Simulation summary

With DFT (PBEsol), we obtain for AgPt3Cu2Al10 (space group Amm2) (remark: doubtful) a ΔH_mix relative to Ag2CuAl5 (Cmmm) and Pt2CuAl5 (Cmmm) of 3.008 meV atom⁻¹.